SrO2 [No. 139], at the lattice parameters of BaO2
functional: HSE06@PBE
calculated minimum direct band gap: 4.628 eV

LaCuS2 [P21/c], +1% uniaxial strain along [010]
functional: MS2
calculated minimum direct band gap: 1.397 eV

ZrPtS2Se2, sheet
functional: GGA-PBEsol
calculated minimum direct band gap: 0.783 eV

Sn2Ge2SSe3 [No. 6], at a pressure of 3 GPa
functional: TPSS
calculated minimum direct band gap: 0.528 eV